First-principles data

compound & space group & system & method & remark & result \\
\hline
SrPt2Zn4 & No. 136 & - & r2SCAN & - & shear modulus G 29 GPa; modulus of elasticity 79 GPa \\
Bi3Cd5O12(10-10) surface & No. 189 & - & r2SCAN & - & work function 5.5 eV \\
ScSb3Te6 & R-3m & Mo on Sc's site & the study of a defect in HSE06 (with r2SCAN+rVV10's lattice and size correction) & - & HSE06 donor ionization energy 1.01 eV; distance of the deepest charge transition level from the closer band edge, calculated with HSE06 0.01 eV \\
MgCd5 & No. 189 & - & r2SCAN & - & mean atomic volume 21 Å3/atom \\
CaFe2O4 & Cmcm & (130) surface & r2SCAN+U+rVV10 & - & surface energy per unit area 1.1 J/m² \\
TiV2N & P4/nmm & (001) surface & r2SCAN & - & surface energy per unit area 1.9 J/m² \\
Zr5C4 & R-3m & dilute Be solute & r2SCAN & - & solution energy of Be 0.94 eV; solution energy of Be referenced to its chemical potential at saturation 1.21 eV; change in supercell volume due to one Be atom 5.7 Å3 \\
Cs2HfF6 & No. 164 & - & r2SCAN & - & formation energy from the elements -3.7 eV atom⁻¹ \\
Ge5TeSe4 & No. 12 & - & r2SCAN+rVV10 & - & calculated density 5.89 g/cm3; energy relative to competing phases 81 meV atom⁻¹; cohesive energy of the solid 3.49 eV atom⁻¹ \\
Ca2(O2)F2 & No. 64 & - & r2SCAN & - & magnetization M 0.0 μB per atom \\
Sc2GeO5(100) surface & No. 15 & - & r2SCAN+rVV10 & about 0.9 eV more on a face of like energy & χ (semilocal DFT) 1.97 eV; ionization energy (IE) calculated with a semilocal XC functional 6.90 eV \\
Y5AuTe4(001) surface & No. 87 & - & r2SCAN & - & surface energy per unit area 0.6 J/m² \\
Sc2MgHf & No. 25 & - & r2SCAN+rVV10 & - & formation energy from the elements 0.1 eV atom⁻¹ \\
Y3Zr2N4 & No. 12 & neutral nitrogen vacancy & r2SCAN & - & net magnetic moment of the vacancy supercell relative to the pristine supercell 0.00 μ_B \\
LiMg14AlO16 & Pmmm & (100) surface & r2SCAN & - & surface energy per unit area 1.1 J/m² \\
Ta3MnFe8 & No. 160 & neutral iron vacancy & r2SCAN & - & net magnetic moment of the vacancy supercell relative to the pristine supercell -3.97 μ_B \\
Ta2Co21B6 & Fm-3m & - & r2SCAN & - & B_0 243 GPa \\
Mg3CoCr8F48 & No. 2 & - & r2SCAN+U+rVV10 & - & formation energy from the elements -2.5 eV atom⁻¹ \\
Mn5Si2 & No. 92 & - & r2SCAN & - & formation energy from the elements -0.2 eV atom⁻¹ \\
Ho2Mo2C3 & No. 12 & - & r2SCAN & 4f moments left out & magnetization M 0.0 μB per atom \\
Cu3Au4Ga & No. 51 & - & r2SCAN & - & mean atomic volume 15 Å3/atom \\
EuGaSn & P63/mmc & - & r2SCAN & - & shear modulus G 32 GPa; modulus of elasticity 79 GPa \\
wulfenite (PbMoO4) & I41/a & - & HSE06 & - & theoretical E_g (direct) 3.88 eV \\
Ag2HgGeSe4 & I-4 & - & r2SCAN & - & mean atomic volume 27 Å3/atom \\
Sc2OsIr(311) surface & No. 225 & - & r2SCAN & - & work function 3.5 eV \\
BaAg2SnTe4(010) surface & No. 23 & - & the study of adsorption in HSE06 (starting from r2SCAN's structures) & - & ΔE_ads(CO) at the HSE06 level -0.21 eV \\
In4SeS5 & Pmmn & - & r2SCAN+rVV10 & - & calculated density 4.77 g/cm3; energy relative to competing phases 69 meV atom⁻¹; cohesive energy of the solid 3.55 eV atom⁻¹ \\
Ti2Nb2C3(201) surface & No. 12 & - & r2SCAN & - & surface energy per unit area 2.7 J/m² \\
Ir3S8 & No. 148 & - & r2SCAN+rVV10 & - & mean atomic volume 17 Å3/atom \\
SrLa2O4(100) surface & No. 227 & - & r2SCAN & - & surface energy per unit area 0.8 J/m² \\
BaAl2O(BO3)2 & No. 155 & - & HSE06 & - & mean atomic volume 15 Å3/atom \\
Mn2Sn3O8 & No. 12 & element: O, face: (0 0 1) & r2SCAN+U & - & energy to create one oxygen vacancy on a crystal facet 1.30 eV \\